Sr2RuNbO6 in I4/m | PBEsol | cell volume per atom: 12.4 Å³ per atom
W$_{3}$Ta$_{4}$ZrC$_{8}$ in R3m | PET-MAD-S 1.6 (machine-learned potential) | cell volume per atom: 11.0 Å³ per atom
NiCo$_{6}$Ru in Pm | PBE | DOS within ~0.2 eV of E$_{F}$: 1.321 states/eV per atom | spin polarization around the Fermi energy: -37.60 % | largest atomic spin magnetic moment: 1.717 Bohr magnetons
tetragonal ZrOS in P4/nmm, -3.6% biaxial strain in the (110) plane, other dimensions held | PBEsol | strain energy E$_{s}$: 53.56 meV/atom | avg. in-plane stress (+ = tension): -19.50 GPa
TiSi$_{2}$O$_{6}$ in C222, +1.5% (001) biaxial strain | RPBE (remark: doubtful) | harmonic mean of the directional hole effective masses: 2.395 m₀
TiNa$_{4}$P$_{2}$O$_{9}$ in Cmme, uniaxially strained by -1% along [001] | PET-OMAD-S (machine-learned potential) | lowest optical phonon frequency at Γ (imaginary shown as negative): -112.0 cm-1
Nb$_{4}$AsP$_{3}$ in Pmm2, uniaxially strained by +1.5% along [010] | PBE (remark: doubtful) | DOS within ~0.2 eV of E$_{F}$: 0.139 states/eV per atom
MoReSSe3 in P3m1 | PBE+D3(BJ) | unit-cell parameter a: 3.239 Å | lattice parameter c: 12.43 Å | crystallographic density D$_{x}$: 8.106 g cm⁻³ | mean nearest-neighbour (NN) spacing: 2.476 Å
ZnCdBeS$_{3}$ in P3m1 | MACE-MPA-0 (machine-learned potential) | elastic stiffness coefficient c$_{44}$: 21.76 GPa | VRH Poisson's ratio: 0.319 | polycrystalline longitudinal sound velocity: 4.998 km s⁻¹ | transverse acoustic velocity v$_{T}$ in polycrystalline form: 2.575 km s⁻¹ | Debye temperature derived from elastic moduli: 315.8 K
Al6P3As2Sb in Cm | PBEsol (remark: doubtful: it relaxed to a cell whose proportions differ from the given one's by over 8%) | cell volume per atom: 22.6 Å³ per atom
PbGe$_{5}$ in I-4m2 | revTPSS | E$_{f}$: 0.16 eV atom⁻¹
SnHf3O8 in P3m1, -2% biaxial strain in the (10-10) plane | PBEsol | effective mass of electrons: 1.15 m₀
rutile titanium dioxide, -0.75% (001) biaxial strain | PBEsol | out-of-plane strain ε$_{⊥}$ for the (001) orientation: 0.508 %
platinum dibismuthide in I4/mmm | optB88-vdW | DOS within ~0.2 eV of E$_{F}$: 0.488 states/eV per atom
tetrataenite (FeNi), 6 GPa | MACE-MPA-0 (machine-learned potential) | lowest optical phonon frequency at Γ (imaginary shown as negative): 179.2 cm-1
Bi2S3, sheet | PBEsol | E$_{vac}$ − E$_{CBM}$: 5.37 eV